Calculated properties

formula; symmetry; method; result
LiSn2As2; R-3m; optB86b-vdW; "longitudinal speed of sound 3.43 km/s; transverse speed of sound 1.92 km/s; Debye temperature 217 K"
NaSi3BO8; P-1; vdW-DF-cx; "isotropic shear modulus 46.3 GPa; isotropic Young's modulus 114 GPa; isotropic Poisson's ratio 0.230; elastic constant C11 210 GPa; elastic constant C12 10.3 GPa; elastic constant C13 47.3 GPa"